Calculated properties

- Ac5TlAl5 [#187]: r2SCAN meta-GGA colour parameter L* 82, color coordinate a* 0.00, CIE 1976 b* coordinate 0.00, CIELAB chroma C* 1
- MgPd8Zn2 [C2/m]: r2SCAN meta-GGA colour parameter L* 82, color coordinate a* 0.00, CIE 1976 b* coordinate 5, CIELAB chroma C* 5
- Th2CoNiSi4 [#38]: r2SCAN meta-GGA colour parameter L* 77, color coordinate a* 0.00, CIE 1976 b* coordinate 3, CIELAB chroma C* 3
- La12Ir6Sn [#204]: r2SCAN meta-GGA colour parameter L* 77, color coordinate a* 1, CIE 1976 b* coordinate 3, CIELAB chroma C* 4